- otherwise passivated Si(001)-(2×1):Cl surface, reaction SnH4(g) → SnH3* + H* (dissociative adsorption) at the two atoms of one dimer (bare Si and bare Si), cell area 2.36 nm²: r2SCAN+rVV10 (remark: this method missed its lab check on barriers) barrier height ΔE‡ referenced to the adsorbed reactant state 0.01 eV, relative energy of the TS (separated reactants = 0) -0.90 eV, reverse activation energy 1.86 eV
- hydroxylated α-cristobalite SiO₂(101) (4.9 OH/nm², single silanols), etch step (*O)3Si(OCH3) + HF(g) + H2O(g) → (*O)3SiF + CH3OH(g) + H2O(g) (HF replacing OCH3, with H2O as the proton's relay), cell area 1.63 nm²: HSE06-D3(BJ)//r2SCAN+rVV10 with a CCSD(T) cluster correction (remark: r2SCAN+rVV10 missed its lab check on barriers) ΔE‡ relative to the adsorbed reactants 1.40 eV, relative TS energy (separated reactants = 0) 0.14 eV, backward activation energy E_a,b (adsorbed products as reference) 1.29 eV, overall barrier height (greatest energy of any state above any preceding one, desorption steps included) 1.40 eV
- otherwise H-covered Si(001) with a (2×1) reconstruction, reaction SiH3CH3(g) → SiH3* + CH3* (dissociative adsorption) at neighbouring atoms of two dimers in one row (bare Ge and bare Ge), 2.36 nm² supercell: HSE06-D3(BJ)//r2SCAN+rVV10 (remark: r2SCAN+rVV10 missed its lab check on barriers) forward reaction barrier from the adsorbed state 1.12 eV, saddle-point energy relative to the separated reactants 0.57 eV, reverse activation energy 2.66 eV, energetic span δE, max(E_j − E_i) with state j after state i 1.12 eV